DFT results

formula	space group	case	theory	remark	result
tetragonal YRu4P2	No. 136	(001) surface plane, 9.4 Å thin film	r2SCAN	-	average nearest-neighbor distance 2.418 Å; distance between the top and bottom atomic planes of the slab 7.582 Å; shortest interatomic distance 2.326 Å
tetragonal NpSi3	No. 123	substitutional hafnium on the neptunium site (HfNp), substituted fraction x = 1/8	GAM	-	electronic density of states near the Fermi level (within about 0.4 eV) 0.973 states/eV per atom; spin polarisation in the vicinity of the Fermi level 9.85 %; maximum local spin moment 3.100 μ_B
monoclinic TaNi6Cu5	No. 10	(001) surface plane, 12.2 Å thin film	EAM (force field)	-	surface formation energy 1.43 J m⁻²
HfPd2In	-	(110) film, about 10 Å thick, with Sn for the outermost In	PBEsol	-	WF 4.23 eV
La5YAs6	C2/m	(010) surface, 6.4 Å film	r2SCAN	-	computed bandgap energy 0.00 eV
orthorhombic La2RhPdGe4	No. 38	-	r2SCAN	-	volume 20.9 Å^3/atom
tetragonal BaSr3Bi2S	No. 107	-	PBEsol	-	formation energy -1.26 eV per atom
monoclinic ordered NbTe0.5Se2.5	No. 6	-	SevenNet-0 (machine-learned potential)	doubtful: it includes the strain energy of another functional's geometry	ΔE_mix vs. P21/m NbTe3 and P21/m NbSe3 0.552 meV per atom
orthorhombic LaScAs2Te2	No. 31	-	HSE06	-	volume 25.2 Å^3/atom
tetragonal La2Rh2Pd	No. 127	-	PBEsol	-	formation energy -0.63 eV per atom
tetragonal Y2Ir3PtSi4	No. 115	-	HSE06	-	electronic density of states near the Fermi level (within about 0.4 eV) 0.327 states/eV per atom
BaAlSnH	P3m1	neutral Ba vacancy, 36-atom cell	DD-r2SCANH	doubtful	net spin magnetisation per cell 2 μ_B
monoclinic Cs2Ga2As2O	No. 12	(110) surface plane, 11.4 Å thin film	HSE06	-	conduction band minimum below the vacuum level 1.37 eV
CoCrP2	P21/m	-	HSE03	-	electronic density of states near the Fermi level (within about 0.2 eV) 0.433 states/eV per atom
RbAgInCl6	C2	(100) surface, 13.8 Å film	PBEsol	doubtful: the gap is so narrow that the bands may be crossed or inverted	computed lowest direct bandgap 0.073 eV
Cr2Co	I4/mmm	neutral Cr-on-Co antisite, 27-atom cell, Co-rich	LDA	doubtful: it includes the strain energy of another functional's geometry	ΔE_f 0.91 eV